formula & case & functional & remark & result \\
\hline
interstitial O in amorphous InGaZnO4 & at a site where it rests at charge 0 as a peroxide ion, with O bonded to Ga at 1.91 Å, Ga at 2.08 Å, and O bonded to Zn at 2.00 Å, In at 2.17 Å & r²SCAN & a learned potential made the glass; not checked against measurements, and a related check on crystals missed; a single hole may be bound too weakly; one site in one model; includes a lasting rearrangement of the glass; a lower form of another sort isn't counted & transition level below conduction band (-1/-2) 1.26 eV; transition level above valence band (-1/-2) 0.03 eV \\
Hf(NEtMe)4 adsorbed on amorphous SiO2 with 4.1 OH per nm² & coverage 0.69 per nm², reacted: HfC12H33N4 (with H from the surface, on O) & HSE06-D3//r2SCAN+rVV10 & the same calculation in r2SCAN+rVV10 missed its lab check; one small patch, and a learned potential made the glass; the surface is metastable, as it has a lower form; other products may be lower & reactive adsorption energy from the gas (negative if exothermic) -2.69 eV \\